With HLE16, we obtain for Mg3Al2SiO8 (space group Cm, monoclinic) (remark: doubtful) a hole eff. mass (directional harmonic avg.) of 3.609 m0.
Calculations on C12H16Cl4N2O6Pt (space group P-1) (at 8 GPa) with rVV10 (remark: doubtful: the cell isn't fully relaxed) yield a hole eff. mass (directional harmonic avg.) of 2.050 m0.
Calculations on C20H8I2Mn2O8S2 (space group P-1) with r²SCAN (remark: doubtful) yield a hole eff. mass (directional harmonic avg.) of 3.361 m0.
Calculations on Bi2Sb2Se3Te3 (space group P2/m) with HLE16 yield a hole eff. mass (directional harmonic avg.) of 0.173 m0.
With PBEsol, we obtain for SrBi2SnO6 (space group R3, rhombohedral) (-0.8% biaxial strain parallel to (10-10)) (remark: doubtful) a hole eff. mass (directional harmonic avg.) of 9.252 m0.
Calculations on BeCd3TeSe3 (space group R3m, rhombohedral) with LDA yield a hole eff. mass (directional harmonic avg.) of 0.275 m0.
With r2SCAN+rVV10, we obtain for ScIn3C3 (space group P63/mmc) a hole eff. mass (directional harmonic avg.) of 0.204 m0.
Calculations on LaScOS2 (space group P4/nmm, tetragonal) with vdW-DF2 yield a hole eff. mass (directional harmonic avg.) of 0.900 m0.